{"formula": "W(CO)₆ on H-precovered Ru(0001) at one monolayer, H in fcc hollows", "case": "adsorbed without dissociation, 0.99/nm²", "xc": "r²SCAN+rVV10", "smallest interatomic distance between non-bonded adsorbate O and surface Ru atoms [Å]": 3.51}